compound  symmetry  case  method  remark  orientationally averaged effective hole mass (harmonic average) [m_e]
BiSbSe2Te  Cm  -  PBE+D3(BJ)  -  0.136
GeBi2Te4  R3m  -  DFT (LDA)  -  0.188
ZrSi4GeN8  I-4  -  GFN1-xTB (tight binding)  doubtful  7.675
Ge4SOSeTe  Pm  -  r2SCAN+rVV10  -  0.424
Si2P2S  Cmc2_1  -  DFT-PBE  -  0.449
Rb2KAsCl5F  I4mm  -  DFT-PBEsol  doubtful  3.437
HfTi2Si3C6  Cm  -  DFT-PBE  doubtful  1.208
In3Ga3Al2As8  Pm  -  r2SCAN+D3(BJ)  -  0.150
NaLi3C2O6  C2/m  -  DFT-PBE  doubtful  3.742
BaScAlB2O7  R3  -  DFT-PBE  doubtful  8.062
LuGaAl2O6  R3  -  DFT-PBEsol  -  1.875
HfMoO5  Pmc2_1  -  DFT-PBEsol  doubtful  2.499
PbBr2 (lead bromide)  P6_3mc  nanosheet, 2 monolayers  rVV10  doubtful  1.821
Mo3SSe5  Cm  -  PBE+D3(BJ)  -  0.864
ScGa3In2N6  Pm  -  RPBE  -  0.591
MoSeTe  P6_3mc  -  LDA (VWN)  -  1.082